reaction [CH3][N]1[Si]2[N]([CH3])[C]12[CH3]* → cyclo[C(CH3)(NCH3)N(CH3)Si]* on Ru(10-11) | harmonic transition-state theory on rev-vdW-DF2 (remark: this method missed its lab check on barriers; a bond is so stretched that an adsorbate may be little more than its pieces; further bonds break past the saddle) | log10 of the forward rate constant in s⁻¹ (200 °C) 11.9 | log10 of the forward rate constant in s⁻¹ (300 °C) 12.5 | log10 of the forward rate constant in s⁻¹ (400 °C) 12.9
*CH3CHC(O)CHCHC + *O → *CH2CHC(O)CHCHC + *OH on Rh(211) | harmonic transition-state theory on RPBE//rev-vdW-DF2 | log10 of the forward rate constant in s⁻¹ (200 °C, per site at unit coverages) -2.5 | log10 of the forward rate constant in s⁻¹ (300 °C, per site at unit coverages) 0.0 | log10 of the forward rate constant in s⁻¹ (400 °C, per site at unit coverages) 1.8 | log10 of the backward rate constant in s⁻¹ (300 °C, per site at unit coverages) -1.7
the reaction Co(EtCp)* → Co(cyclo[C(CHCH3)CHCHCHCH])* + H* on Co(0001) | harmonic transition-state theory on r2SCAN+rVV10//rev-vdW-DF2 (remark: the same calculation in rev-vdW-DF2 missed its lab check on barriers; the barrier may be too low, as DFT didn't follow the whole path) | log10 of the forward rate constant in s⁻¹ (200 °C) 4.0 | log10 of the forward rate constant in s⁻¹ (300 °C) 5.5 | log10 of the forward rate constant in s⁻¹ (400 °C) 6.5 | log10 of the backward rate constant in s⁻¹ (300 °C, per site at unit coverages) 5.1
the reaction HCHO* → CH2* + O* on Mo(111) | harmonic transition-state theory on RPBE//rev-vdW-DF2 | log10 of the forward rate constant in s⁻¹ (200 °C) 7.4 | log10 of the forward rate constant in s⁻¹ (300 °C) 8.4 | log10 of the forward rate constant in s⁻¹ (400 °C) 9.1 | log10 of the backward rate constant in s⁻¹ (300 °C, per site at unit coverages) 0.5 | log10 of the reaction probability per collision from the gas (300 °C) 0.0
the reaction CH2CHCH2* → CH2CHCH* + H* on Ir(111) | harmonic transition-state theory on RPBE//rev-vdW-DF2 | log10 of the forward rate constant in s⁻¹ (200 °C) 7.5 | log10 of the forward rate constant in s⁻¹ (300 °C) 8.3 | log10 of the forward rate constant in s⁻¹ (400 °C) 8.9 | log10 of the backward rate constant in s⁻¹ (300 °C, per site at unit coverages) 7.6
the reaction Al(N(CH3)2)(Cp)* → Al(N(CH3)2)* + (Cp)* on Al/Ir-terminated IrAl(110) | harmonic transition-state theory on RPBE//rev-vdW-DF2 | log10 of the forward rate constant in s⁻¹ (200 °C) 10.7 | log10 of the forward rate constant in s⁻¹ (300 °C) 11.2 | log10 of the forward rate constant in s⁻¹ (400 °C) 11.6 | log10 of the backward rate constant in s⁻¹ (300 °C, per site at unit coverages) 8.4
cleavage of adsorbed SiF4 into adsorbed SiF3 and one F adatom on the Si-terminated (021) face of TiSi2 in the C49 structure (lattice constants ordered a < c < b) | harmonic transition-state theory on r2SCAN+rVV10//rev-vdW-DF2 (remark: the same calculation in rev-vdW-DF2 missed its lab check on barriers; DFT didn't follow the whole path) | log10 of the forward rate constant in s⁻¹ (200 °C) 6.6 | log10 of the forward rate constant in s⁻¹ (300 °C) 7.5 | log10 of the forward rate constant in s⁻¹ (400 °C) 8.1 | log10 of the backward rate constant in s⁻¹ (300 °C, per site at unit coverages) 3.3 | log10 of the reaction probability per collision from the gas (300 °C) -5.7
surface step Mo(PF3)(ads) → Mo(ads) + PF3(ads) on tetragonal-phase MoSi2(112) with Si termination | harmonic transition-state theory on rev-vdW-DF2 (remark: this method missed its lab check on barriers) | log10 of the forward rate constant in s⁻¹ (200 °C) -0.5 | log10 of the forward rate constant in s⁻¹ (300 °C) 1.9 | log10 of the forward rate constant in s⁻¹ (400 °C) 3.6 | log10 of the backward rate constant in s⁻¹ (300 °C, per site at unit coverages) 13.1
elementary step CHCHCHCCH* + * → CHCCH* + C2H2* on Si-terminated TaSi2(10-12) | harmonic transition-state theory on optB88-vdW//rev-vdW-DF2 (remark: the same calculation in rev-vdW-DF2 missed its lab check on barriers) | log10 of the forward rate constant in s⁻¹ (200 °C) 2.2 | log10 of the forward rate constant in s⁻¹ (300 °C) 4.0 | log10 of the forward rate constant in s⁻¹ (400 °C) 5.2
the reaction PO* → O* + P* on Ru/Si-terminated CsCl-type RuSi(110) | harmonic transition-state theory on optB88-vdW//rev-vdW-DF2 (remark: the same calculation in rev-vdW-DF2 missed its lab check on barriers) | log10 of the forward rate constant in s⁻¹ (200 °C) 2.5 | log10 of the forward rate constant in s⁻¹ (300 °C) 4.4 | log10 of the forward rate constant in s⁻¹ (400 °C) 5.7 | log10 of the backward rate constant in s⁻¹ (300 °C, per site at unit coverages) 4.8
reaction dmap* + CH3OH* → Hdmap* + CH3O* on Ni(111), Hdmap: 1-dimethylamino-2-propanol, dmap: 1-dimethylamino-2-propoxide | harmonic transition-state theory on r2SCAN+rVV10//rev-vdW-DF2 (remark: the same calculation in rev-vdW-DF2 missed its lab check on barriers) | log10 of the forward rate constant in s⁻¹ (200 °C, per site at unit coverages) 6.7 | log10 of the forward rate constant in s⁻¹ (300 °C, per site at unit coverages) 7.5 | log10 of the forward rate constant in s⁻¹ (400 °C, per site at unit coverages) 8.1 | log10 of the backward rate constant in s⁻¹ (300 °C, per site at unit coverages) 10.8
surface reaction Mo(NH3)(CO)3(ads) → Mo(NH3)(CO)2(ads) + CO(ads) on Mo/N-terminated β-Mo2N(001) | harmonic transition-state theory on RPBE//rev-vdW-DF2 (remark: only an estimate, as no saddle converged) | log10 of the forward rate constant in s⁻¹ (200 °C) 10.1 | log10 of the forward rate constant in s⁻¹ (300 °C) 10.6 | log10 of the forward rate constant in s⁻¹ (400 °C) 11.0
the reaction AlH2(acac)* → AlH(acac)* + H* on Al/Sc-terminated Al3Sc(111), acac: acetylacetonate | harmonic transition-state theory on rev-vdW-DF2 (remark: this method missed its lab check on barriers) | log10 of the forward rate constant in s⁻¹ (200 °C) 10.4 | log10 of the forward rate constant in s⁻¹ (300 °C) 10.9 | log10 of the forward rate constant in s⁻¹ (400 °C) 11.2 | log10 of the backward rate constant in s⁻¹ (300 °C, per site at unit coverages) 7.2 | log10 of the reaction probability per collision from the gas (300 °C) 0.0
reaction chain-C6* → CCCC* + C2* on Ni-terminated δ-Ni2Si(100) (axes b < a < c), chain-C6: a chain of bare carbon atoms | harmonic transition-state theory on optB88-vdW//rev-vdW-DF2 (remark: the same calculation in rev-vdW-DF2 missed its lab check on barriers) | log10 of the forward rate constant in s⁻¹ (200 °C) -4.5 | log10 of the forward rate constant in s⁻¹ (300 °C) -1.7 | log10 of the forward rate constant in s⁻¹ (400 °C) 0.4 | log10 of the backward rate constant in s⁻¹ (300 °C, per site at unit coverages) 3.4
reaction acac* → CH3C(O)CHC(CH2)O* + H* on Si-terminated CoSi2(111), acac: acetylacetonate | harmonic transition-state theory on r2SCAN+rVV10//rev-vdW-DF2 (remark: the same calculation in rev-vdW-DF2 missed its lab check on barriers) | log10 of the forward rate constant in s⁻¹ (200 °C) 6.8 | log10 of the forward rate constant in s⁻¹ (300 °C) 7.7 | log10 of the forward rate constant in s⁻¹ (400 °C) 8.3 | log10 of the backward rate constant in s⁻¹ (300 °C, per site at unit coverages) 4.5
Al(CH3)Br2(ads) → Al(CH3)Br(ads) + Br(ads) on Al-terminated γ-TiAl(110) | harmonic transition-state theory on RPBE//rev-vdW-DF2 | log10 of the forward rate constant in s⁻¹ (200 °C) 11.3 | log10 of the forward rate constant in s⁻¹ (300 °C) 11.5 | log10 of the forward rate constant in s⁻¹ (400 °C) 11.7 | log10 of the backward rate constant in s⁻¹ (300 °C, per site at unit coverages) 11.5 | log10 of the reaction probability per collision from the gas (300 °C) 0.0